Task: estimate the HSE03 result for D019 MoIr3 ([1-100] axis strained uniaxially by +3%).
Answer: computed bandgap 0.00 eV

Q: What does optB88-vdW give for orthorhombic iron disilicide?
A: The computed bandgap is 0.64 eV.
Experiment gives it a band gap of 0.85 eV (β, direct).

Q: What does DFT-HSE06 give for LiCa2AgCl6 in R3, No. 146 (at p = 1.5 GPa)?
A: The computed bandgap is 5.35 eV.

Task: estimate the HSE06+D3(BJ) result for Y3InTe6 in R3m, No. 160.
Answer: computed bandgap 0.85 eV

Task: estimate the DFT-r2SCAN result for Ti4NbMo5 in P4/mmm, No. 123.
Answer: computed bandgap 0.00 eV

Task: estimate the HISS result for Sn2GeSi5 in Imm2.
Answer: computed bandgap 0.78 eV

Task: estimate the DFT-r2SCAN result for HfTa2C in Cmmm (Cmmm order with 44% unlike pairs).
Answer: computed bandgap 0.00 eV

Task: estimate the DFT-PBEsol result for indium(I) selenide in C2/m, No. 12 (-1.2% (100) biaxial strain).
Answer: computed bandgap 0.00 eV

Q: What does DFT-HSE06 give for Ag2AuIn in P4/mmm (on the lattice of Ni2AuIn)?
A: The computed bandgap is 0.00 eV.

Task: estimate the DFT-r2SCAN result for Na2CuCl3 in I4/mmm, No. 139.
Answer: computed bandgap 1.66 eV

Task: estimate the DFT-HSE06 result for HgSn3TeSe3 in Amm2, No. 38.
Answer: computed bandgap 0.00 eV

Q: What does SCAN give for cubic Hf3N4 in I-43d?
A: The computed bandgap is 1.29 eV.
In experiments on it, the band gap is 1.8 eV (cubic Th3P4 type, nearly direct; spectroscopy combined with theory, soft X-ray spectroscopy).

Q: What does DFT-HSE06 give for La2Fe17 in R-3m, No. 166 (-1% (0001) biaxial strain)?
A: The computed bandgap is 0.00 eV.

Q: What does DFT-HSE06 give for ZrIrCuAl in F-43m?
A: The computed bandgap is 0.00 eV.

Task: estimate the ωB97X result for Zn5CdSnO8 in Immm, No. 71.
Answer: computed bandgap 6.96 eV

Q: What does PBEsol+D3(BJ) give for C24H12Cl4N4O2S8 in P-1, No. 2?
A: The computed bandgap is 0.00 eV.